Calculated properties

Within r2SCAN+rVV10, a full inhibitor layer of HCOOH (bound by HCOOH + OH* → CHO2* + H2O) on a-HfO2 slab with 6.7 surface OH per nm² (1.19 nm² cell, 6.7 molecules per nm²) (remark: one patch of a glass that a learned potential made) is found to have a maximum opening diameter after the weakest-bound molecule is lost of 3.1 Å, a van der Waals footprint of the molecules as a fraction of the surface area of 0.80, a D_max of the openings in the layer of 2.9 Å and a mean top-atom height of the adsorbed molecules above the surface of 1.1 Å.

A full inhibitor layer of butanethiol (bound by BuSH → C4H9S* + H*, opening a bond of the surface) on amorphous Si3N4 surface with 4.3 F atoms and 4.3 NH groups per nm² (1.16 nm² cell, 1.7 molecules per nm²) was studied in r2SCAN+rVV10 (remark: one patch of a glass that a learned potential made; sensitive to the site; the slab has a lower form; this layer may not form), where its maximum opening diameter after the weakest-bound molecule is lost equals 7.5 Å, its van der Waals footprint of the molecules as a fraction of the surface area equals 0.54, its D_max of the openings in the layer equals 4.5 Å and its mean top-atom height of the adsorbed molecules above the surface equals 4.8 Å.